Calculated properties

wurtzstannite copper zinc silicon selenide, nickel-for-silicon substitution (Ni_Si), 1 out of 4 by MACE-MPA-0 (machine-learned potential) => substitution energy 1.16 eV
IrTa (100) surface (I41/amd), d_slab = 9.7 Å by r2SCAN+rVV10 => work function 4.65 eV
SnIrS4 (P2/m), two-dimensional (2D) nanosheet, layer count 1 by rVV10 => formation energy -0.34 eV/atom
B3 beryllium telluride, germanium-for-tellurium substitution (Ge_Te), 1 out of 27 by SOGGA11-X => calculated widest gap near the Fermi level 1.748 eV, net spin moment of the cell 2 μB, largest spin moment on one atom 0.523 μB; vs measured: undoped BeTe (F-43m): band gap 2.8 eV
Hg4SSe2Te (Pmm2), iodine-for-selenium substitution (I_Se), 1 out of 8 by r2SCAN => substitution energy 0.06 eV
BiNiIn (F-43m) by MACE-MPA-0 (machine-learned potential) => formation energy -0.05 eV/atom
AlZnCu4 (010) surface (C2/m), d_slab = 7.0 Å by PBEsol => calculated band gap 0.00 eV
ZnPd9Zr2 (P4/mmm), scandium-for-zirconium substitution (Sc_Zr), 1 out of 4 by mBEEF (remark: doubtful: it includes the strain energy of another functional's geometry) => substitution energy 0.08 eV